{"compound": "ordered Ga0.5Al0.5N", "space_group": "#156", "system": "germanium replacing aluminum (Ge_Al) (site 2 of 3), substitution level 1/12", "method": "TPSS", "remark": "doubtful: it includes the strain energy of another functional's geometry", "substitution energy [eV]": 4.34}